DFT results

transition-state theory on optB88-vdW//r²SCAN+rVV10 predicts that the reaction [C6H6N]* + Ru(cymene)(chd) → [C6H6N]Ru(cymene)* + chd (Ru(cymene)(chd) = (1,3-cyclohexadiene)(p-cymene)ruthenium) at a full inhibitor layer of aniline (bound by aniline → C6H6N* + ½ H2; 4.5 per nm²), less one molecule per cell, on bare TiN(100) (1.78 nm² cell, gas at 10 Pa) (remark: not checked against measurements; a spectator ligand has slipped on or left its metal; an unconfirmed saddle; its electronic state is in doubt; with estimated vibrations) has an Ea(from adsorbed state, 250 °C) in the Arrhenius rate law of 2.59 eV and a log10 of the rate constant from the adsorbed state in s⁻¹ at 250 °C of -12.4.